Simulation summary

crystal; system; functional; remark; log10 of the equilibrium fractional coverage by the intact molecule, ignoring reactions (250 °C)
non-crystalline Si3N4 with 4.3 surface NH2 and 4.3 surface NH per square nanometer; "tetrakis(dimethylamido)hafnium adsorbed on a full inhibitor layer of butylamine (bound by BuNH2 → C4H11N*; 1.7 per nm²), less one molecule per cell,, supercell area 1.16 nm², p_gas = 10 Pa"; transition-state theory on ωB97M-V//r2SCAN+rVV10; "not checked against measurements; one patch of a glass that a learned potential made; the slab has a lower form; with estimated vibrations"; -2.8
methyl-terminated amorphous SiO2 with residual OH (2.8 Si-CH3 and 1.4 OH per nm²), a model of SiOCH; (2,4-dimethylpentadienyl)(ethylcyclopentadienyl)ruthenium adsorbed, supercell area 1.45 nm², p_gas = 10 Pa; transition-state theory on HSE06-D3(BJ)//r2SCAN+rVV10; "not checked against measurements; one patch of a glass that a learned potential made; the slab may have a lower form"; -5.3
bare W(110); 3-hexyne adsorbed, 1.13 nm² cell, gas at 10 Pa; transition-state theory on r2SCAN+rVV10; -; 0.0
bare TiN(100); "bis(cyclopentadienyl)dihydridomolybdenum adsorbed on a full inhibitor layer of bis(dimethylamino)dimethylsilane (bound by SiMe2(NMe2)2 → SiC4H12N* + C2H6N*; 1.1 per nm²), less one molecule per cell,, 1.78 nm² cell, gas at 10 Pa"; transition-state theory on r2SCAN+rVV10; "not checked against measurements; with estimated vibrations"; 0.0
amorphous Al2O3 with 7.2 OH per nm²; "tricarbonyl(trimethylenemethane)ruthenium adsorbed on a full inhibitor layer of (dimethylamino)trimethylsilane (bound by SiMe3(NMe2) + H* → SiC3H9* + C2H7N; 2.7 per nm²), 1.11 nm² cell, gas at 10 Pa"; transition-state theory on r2SCAN+rVV10; "not checked against measurements; one patch of a glass that a learned potential made; the slab has a lower form; with estimated vibrations"; -8.1
bare Ru(0001); "methoxo(methyl)bis(methylcyclopentadienyl)hafnium adsorbed on a full inhibitor layer of 3-hexyne (bound by hexyne → C6H9* + ½ H2; 3.2 per nm²), less one molecule per cell,, 1.57 nm² cell, gas at 10 Pa"; transition-state theory on rev-vdW-DF2//r2SCAN+rVV10; "not checked against measurements; with estimated vibrations"; -10.8